First-principles data

hexagonal titanium silicon carbide (Ti3SiC2) (space group P6_3/mmc), interstitial Nb (Nb_i) diffusion / r2SCAN meta-GGA / net atomic charge of Nb from Bader analysis, lowest-energy state: 1.41 e / magnetic moment of Nb in the lowest-energy state: 0.02 μ_B / ground-state relaxation volume: 16.5 Å³ / nearest niobium-carbon separation in the lowest-energy state: 2.15 Å / nearest niobium-silicon separation in the lowest-energy state: 2.71 Å
tetragonal strontium titanate (space group I4/mcm), Nb_Ti-Al_Ti, charge 0, atom: Nb with 6 O at 1.96 to 1.99 Å, part of the defect / r2SCAN meta-GGA / net Bader charge on Nb in the ground state: 2.78 e